DFT results

WRuAgAl intermetallic (space group F-43m) was studied in PET-OMAD-S (machine-learned potential), where its heat of formation equals 0.2 eV atom⁻¹.

Within LAK, LiAgF2 (lithium silver fluoride) (space group R-3m) is found to have a calculated E_g (direct) of 2.771 eV.

AlBNP (space group R3m) was studied in PBE+D3(BJ), where its heat of formation equals -0.8 eV atom⁻¹.

HfW2N3 (hafnium tungsten nitride) (space group P-3m1) was studied in PBE, where its mass density equals 15.16 g/cm3, its mean nearest-neighbor separation equals 2.183 Å, its lattice parameter a equals 3.082 Å, its c lattice constant equals 7.829 Å and its average W-site bond length (6 nearest neighbors) equals 2.208 Å.

1T-NbSe2 (space group P-3m1) was studied in rVV10, where its heat of formation equals -0.8 eV atom⁻¹.

PbGeC2 (space group P-4m2) was studied in LDA, where its volume equals 15 Å³ per atom.

Within r2SCAN, Ba2PbSn3O9 (space group P4/mmm) (at 5 GPa) is found to have a volume of 14 Å³ per atom.

Cu6InAuS4 (copper indium gold sulfide) (space group R-3) was studied in PET-OMat-S (machine-learned potential), where its volume equals 17 Å³ per atom.

Within LDA, ZrWC2 (zirconium tungsten carbide) (space group R-3m) is found to have a DOS near E_F (about ±0.2 eV) of 0.282 states/eV per atom and a Fermi velocity averaged over the Fermi surface of 6.025 10⁵ m/s.

ScAl2B5As8 (space group Cm) was studied in PET-OMAD-S (machine-learned potential), where its Hill-averaged shear modulus G_H equals 43.11 GPa, its Young's modulus (Voigt–Reuss–Hill average) equals 109.6 GPa, its Hill-averaged Poisson ratio equals 0.271, its aggregate compressional wave velocity V_P equals 5.430 km/s, its aggregate shear-wave velocity V_S equals 3.043 km/s and its θ_D^el equals 393.9 K.

Within MACE-MPA-0+D3(BJ) (machine-learned potential), Cd3BeS2Se2 (space group Cmm2) is found to have a volume of 23 Å³ per atom.

Within GFN1-xTB (tight binding), C7NbSi6 (space group R3m) (+2% (0001) biaxial strain) is found to have a DOS near E_F (about ±0.4 eV) of 0.239 states/eV per atom.